Calculated properties

amorphous SiO2 with 4.1 OH per nm², adsorbed product of the step O-H* + O-TaCl4* → (O)2TaCl3* + HCl (earlier: TaCl5 binds at O-H and loses Cl as HCl), coverage 0.69 per nm² | r2SCAN on r2SCAN+rVV10 geometries (remark: one small patch, and a learned potential made the glass; the surface is metastable, as it has a lower form; the product may have lower forms) | vacuum-level shift upon adsorption (vs. the adsorbate-free surface) 0.08 eV